Calculated properties

1. Hf2TiC3 (P-3m1), (10-10) surface, 11.1 Å film: DFT-PBEsol workfunction 3.63 eV
2. InGa₃As₂Sb₂ (No. 156): PET-MAD-S 1.6 (machine-learned potential) volume 27.3 Å^3/atom
3. Si₂CGe (No. 160), (11-20) face, slab thickness = 5.3 Å: revPBE density of states within about 0.2 eV of the Fermi energy 0.464 states/eV per atom
4. Hg₂SeTe (No. 156), (11-20) face, slab thickness = 11.2 Å: hybrid DFT (HSE06) theoretical minimum direct band gap 1.125 eV
5. PbCdTe2 (R3m), sheet, 2 layers: PBE0@PBE theoretical band gap Eg 1.91 eV
6. B1 scandium(III) nitride, (001) face, slab thickness = 13.5 Å: hybrid DFT (HSE06) CBM depth below vacuum 3.17 eV
7. GaAl₅AsP₅ (No. 25), neutral aluminum-on-phosphorus antisite defect (AlP) (next to 2 Al and 2 Ga), 24-atom supercell: hybrid DFT (HSE06) (remark: doubtful: the moment doesn't fit the electron count, so bands are partly filled on this k-mesh) theoretical maximum bandgap in the neighbourhood of the Fermi energy 0.311 eV, theoretical electronic gap between occupied and empty levels 0.000 eV, total magnetization of the cell 1.5 μB, maximum site-projected spin moment 0.138 μB
8. α-plumbous oxide (No. 129), two-dimensional structure, 2-layer stack: DFT (LDA) CBM depth below vacuum 2.65 eV
9. InGa3PAs3 (Pm): DFT-PBEsol unit-cell parameter a 5.705 angstrom, lattice parameter b 4.031 angstrom, c lattice constant 8.095 angstrom, crystal density 5.172 g/cm3, mean nearest-neighbour distance 2.432 angstrom, lattice parameter β (conventional cell) 90.08 deg
10. TiPdSi₂ (No. 11), (010) face, slab thickness = 7.0 Å: DFT-PBEsol surface energy σ 1.58 J/m²
11. TeSe (No. 5), substitutional phosphorus on the tellurium site (PTe) (site 2 of 2), 1-in-18 replacement: DFT-PBE unit-cell parameter a 13.42 angstrom, lattice parameter b 4.403 angstrom, c lattice constant 7.828 angstrom, average nearest-neighbor distance at the 2-coordinate dopant site 2.307 angstrom, relative change in volume per atom -2.155 %
12. NbWMo₂S₈ (No. 25): GFN1-xTB (tight binding) volume 17.1 Å^3/atom